{"compound": "CrSnF₇", "space_group": "C222₁, #20", "method": "r2SCAN meta-GGA", "rigidity modulus [GPa]": 37, "modulus of elasticity [GPa]": 91}